Simulation summary

[optB88-vdW//r²SCAN+rVV10] amorphous Al₂O₃ with 7.2 OH/nm², reaction O-[C3H7Cl2Si]* + MoO2Cl2 → O-MoOCl2(O[C3H7Cl2Si])* at a full inhibitor layer of trichloro(propyl)silane (bound by Si(nPr)Cl3 + H* → SiC3H7Cl2* + HCl; 2.7 per nm²), 1.11 nm² cell (remark: not checked against measurements; one patch of a glass that a learned potential made; the slab has a lower form): ΔE_rxn (separated reactants → adsorbed products) = -1.05 eV
[RPBE//rev-vdW-DF2] CHOH* → CH* + OH* on the Si-terminated (101̄1) surface of hexagonal MoSi₂ (remark: not checked against measurements): reaction energy E_rxn, non-interacting separate adsorbates = -1.18 eV
[optB88-vdW//rev-vdW-DF2] reaction 2 NH2* → NH3* + NH* on N-terminated ε-TaN(10-11) (remark: not checked against measurements): reaction energy E_rxn, non-interacting separate adsorbates = 0.60 eV
[RPBE//r²SCAN+rVV10] H/Si(001)-(2×1), H-covered everywhere but the reaction site, reaction GeCl2(g) → GeCl2* (addition to dangling bonds; the Ge atom bridges the two sites) at the two atoms of one dimer (bare Si and bare Si), 2.36 nm² cell (remark: not checked against measurements): reaction energy ΔE, separated reactants → product = -0.94 eV
[rev-vdW-DF2//r²SCAN+rVV10] clean (111) facet of Cu, reaction Hf(NEtMe)4 → C12H31HfN4* + H* (by C-H scission; Hf(NEtMe)4 = tetrakis(ethylmethylamido)hafnium), 1.48 nm² cell (remark: not checked against measurements): ΔE_rxn (separated reactants → adsorbed products) = -1.05 eV
[HSE06-D3(BJ)//r²SCAN+rVV10] hydroxylated m-ZrO₂(1̄11), bridging OH coverage 4.5 nm⁻², reaction [C2H5O]* + HfCl4 → Cl* + [C2H5O]HfCl3 at a full inhibitor layer of ethanol (bound by EtOH + OH* → C2H5O* + H2O; 4.5 per nm²), less one molecule per cell,, 1.33 nm² cell (remark: not checked against measurements): E(separated products) − E(separated reactants) = -0.25 eV
[r²SCAN+rVV10] amorphous Si₃N₄, surface groups: 4.3 NH₂/nm² + 4.3 NH/nm², reaction N-H* + Hf(MeCp)2Me2 → N-Hf(MeCp)2Me* + CH4 (Hf(MeCp)2Me2 = dimethylbis(methylcyclopentadienyl)hafnium), 2.33 nm² cell (remark: not checked against measurements; its edge-sharing tetrahedra may be unusually reactive; one patch of a glass that a learned potential made; the slab has a lower form): ΔE_rxn (separated reactants → adsorbed products) = -2.22 eV, E(separated products) − E(separated reactants) = -2.01 eV, by-product desorption energy = 0.21 eV
[RPBE//rev-vdW-DF2] reaction SiCl2CH3* → SiClCH3* + Cl* on Si-terminated ZrSi2(021) (axes c < a < b) (remark: not checked against measurements): reaction energy E_rxn, non-interacting separate adsorbates = -0.51 eV
[RPBE//rev-vdW-DF2] the reaction RuO3(OH)* → RuO3* + OH* on Al-terminated RuAl(100) (remark: this method puts whole depositions too far uphill): reaction energy E_rxn, non-interacting separate adsorbates = 0.10 eV
[HSE06-D3(BJ)//r²SCAN+rVV10] amorphous SiO₂ with 4.1 OH/nm², reaction [C8H10O2Si]H* + RuO4 → [C8H10O2Si]ORuO2(OH)* at a full inhibitor layer of trimethoxy(phenyl)silane (bound by SiPh(OMe)3 + H* → SiC8H11O2* + CH4O; 2.1 per nm²), 1.45 nm² cell (remark: not checked against measurements; one patch of a glass that a learned potential made; the slab has a lower form): ΔE_rxn (separated reactants → adsorbed products) = -2.36 eV
[r²SCAN+rVV10//rev-vdW-DF2] reaction MoO₂Br₂* + H* → MoO₂Br* + HBr* on the Mo(321) surface (remark: this method puts whole depositions too far uphill): reaction energy E_rxn, non-interacting separate adsorbates = 2.40 eV
[r²SCAN+rVV10//rev-vdW-DF2] reaction Mo(N(CH3)2)* + H* → Mo* + HN(CH3)2* on Si-terminated Mo5Si3(110) (remark: this method puts whole depositions too far uphill): reaction energy E_rxn, non-interacting separate adsorbates = 1.19 eV
[rev-vdW-DF2] dissociation of adsorbed CCHCO into adsorbed CCHC and O on Ir(211) (remark: not checked against measurements): reaction energy E_rxn, non-interacting separate adsorbates = -0.07 eV
[r²SCAN+rVV10//rev-vdW-DF2] CCC* dissociation into C2* and C* on the Al/Co-terminated CoAl(110) surface (remark: not checked against measurements; the energy of spin polarization is rev-vdW-DF2's; the program warned about an electronic state; the slab's lower magnetic state isn't used): reaction energy E_rxn, non-interacting separate adsorbates = 0.11 eV
[rev-vdW-DF2] conversion of surface-bound Me-amd and CH₃OH into surface-bound HMe-amd and CH₃O on nickel (111), HMe-amd: N,N'-dimethylacetamidine, Me-amd: N,N'-dimethylacetamidinate (remark: not checked against measurements): reaction energy E_rxn, non-interacting separate adsorbates = -0.31 eV
[HSE06-D3(BJ)//r²SCAN+rVV10 with a ωB97M-V cluster correction] OH/4H-SiC(0001) (one OH on every first-layer Si), reaction O-H* + MoF6 → O-MoF5* + HF, 0.98 nm² cell (remark: not checked against measurements; on the hexagonally stacked one of this polytype's two terraces): ΔE_rxn (separated reactants → adsorbed products) = -0.42 eV, E(separated products) − E(separated reactants) = -0.02 eV, by-product desorption energy = 0.40 eV
[RPBE//rev-vdW-DF2] the reaction SiCl3I* → SiCl2I* + Cl* on Ni/Si-terminated NiSi(111) (remark: not checked against measurements): reaction energy E_rxn, non-interacting separate adsorbates = -1.30 eV
[optB88-vdW//rev-vdW-DF2] H atom transfer from adsorbed AlH(CH₃) to the Al-terminated Al₃Ta(110) surface, leaving Al(CH₃)* (remark: this method puts whole depositions too far uphill): reaction energy E_rxn, non-interacting separate adsorbates = 0.68 eV
[RPBE//r²SCAN+rVV10] clean (110) facet of W, reaction Mo(MeCp)(CO)2(NO) → O* + C8H7MoNO2* (Mo(MeCp)(CO)2(NO) = dicarbonyl(methylcyclopentadienyl)(nitrosyl)molybdenum), 1.13 nm² cell (remark: not checked against measurements): ΔE_rxn (separated reactants → adsorbed products) = -7.35 eV
[rev-vdW-DF2] elementary step NO* → N* + O* on the Ru/Si-terminated (110) surface of RuSi in the CsCl structure (remark: not checked against measurements): reaction energy E_rxn, non-interacting separate adsorbates = -1.68 eV
[optB88-vdW//rev-vdW-DF2] elementary step CHNH₂* → CHNH* + H* on β-Mo₂N(001) (Mo/N termination) (remark: not checked against measurements): reaction energy E_rxn, non-interacting separate adsorbates = -0.57 eV
[rev-vdW-DF2] reaction Al(CH3CH(CH2)CH3)2(CH2CHCH2)* → Al(CH3CH(CH2)CH3)2* + CH2CHCH2* on Al/Ni-terminated NiAl(110) (remark: this method puts whole depositions too far uphill): reaction energy E_rxn, non-interacting separate adsorbates = -0.31 eV
[rev-vdW-DF2//r²SCAN+rVV10] amorphous WO₃ with 4.1 × 10¹⁴ OH/cm² (model of W native oxide), reaction O-H* + MoO2Br2 → O-MoOBr2(OH)*, 1.46 nm² cell (remark: not checked against measurements; includes a surface proton's move; one patch of a glass that a learned potential made): energy of the adsorbed products relative to the separated reactants, with surface annealing = -0.45 eV
[rev-vdW-DF2] dissociation of adsorbed Ir(PF₃) into adsorbed Ir and PF₃ on the Si-terminated (011) surface of IrSi (lattice parameters b < a < c) (remark: this method puts whole depositions too far uphill): reaction energy E_rxn, non-interacting separate adsorbates = 0.90 eV
[HSE06-D3(BJ)//r²SCAN+rVV10] amorphous TiO₂ with 4.1 OH/nm², reaction [C6H6N]* + Ru(tmm)(CO)3 → [C6H6N]Ru(tmm)(CO)2* + CO (Ru(tmm)(CO)3 = tricarbonyl(trimethylenemethane)ruthenium) at a full inhibitor layer of aniline (bound by aniline + OH* → C6H6N* + H2O; 2.7 per nm²), less one molecule per cell,, 1.46 nm² cell (remark: not checked against measurements; one patch of a glass that a learned potential made): ΔE_rxn (separated reactants → adsorbed products) = 0.23 eV, E(separated products) − E(separated reactants) = 0.37 eV
[rev-vdW-DF2 on r²SCAN+rVV10 geometries] amorphous Si₂₈B₆P₄O₇₅ (BPSG, 3 B : 2 P : 14 Si), reaction B-O + H2O → B-OH + H-O of one molecule with one B-O bond, at one 1.38 Å bond picked as typical, with the attacked B bonded to 3 O, and the leaving O to 1 B and 1 P at an angle of 142° to the bond (remark: the same calculation in r2SCAN+rVV10 missed its lab check on reaction energies; the glass is a bond-switching model): reaction energy relative to the gas-phase molecule and the pristine glass (negative = exothermic) = -0.25 eV
[r²SCAN+rVV10] clean TiN(100), reaction [C2H6N]* + Ru(tmm)(CO)3 → [C2H6N]Ru(tmm)(CO)2* + CO (Ru(tmm)(CO)3 = tricarbonyl(trimethylenemethane)ruthenium) at a full inhibitor layer of bis(dimethylamino)dimethylsilane (bound by SiMe2(NMe2)2 → SiC4H12N* + C2H6N*; 1.1 per nm²), 1.78 nm² cell (remark: not checked against measurements; its electronic state is in doubt; other bonds change too): ΔE_rxn (separated reactants → adsorbed products) = 0.68 eV, E(separated products) − E(separated reactants) = 1.68 eV
[rev-vdW-DF2//r²SCAN+rVV10] bare Ru(0001), reaction CoCp(CO)2 → Co(C5H5)(CO)* + CO* (CoCp(CO)2 = dicarbonyl(cyclopentadienyl)cobalt), 1.01 nm² cell (remark: not checked against measurements): ΔE_rxn (separated reactants → adsorbed products) = -3.73 eV
[RPBE//r²SCAN+rVV10] germanium (100) surface in the 2×1 reconstruction with one hydrogen atom at each end of every dimer, etch step (*Ge)GeF3 + HCl(g) → *GeH + GeClF3(g) (HCl breaking the last Ge-Ge back bond; once the site has reacted with 2 HF), 1.28 nm² cell (remark: not checked against measurements; may include the relief of strain in an etched pit; other bonds change too): net energy change from isolated reactants to isolated products = 0.73 eV, reaction energy before product desorption (relative to isolated reactants) = 1.02 eV
[r²SCAN+rVV10] clean (0001) facet of Co, reaction [C4H9S]* + HfCl4 → Cl* + [C4H9S]HfCl3 at a full inhibitor layer of butanethiol (bound by BuSH → C4H9S* + ½ H2; 6.1 per nm²), 1.47 nm² cell (remark: not checked against measurements): ΔE_rxn (separated reactants → adsorbed products) = 0.41 eV
[RPBE//rev-vdW-DF2] the reaction (Cp)* → CHCHCHCHCH* on Si-terminated CoSi2(111) (remark: not checked against measurements): reaction energy E_rxn, non-interacting separate adsorbates = 0.03 eV
[r²SCAN+rVV10//rev-vdW-DF2] dissociation of adsorbed CH₃CH₂OH into adsorbed CH₂CH₂OH and H on Rh(111) (remark: not checked against measurements; the slab's lower magnetic state isn't used): reaction energy E_rxn, non-interacting separate adsorbates = -0.15 eV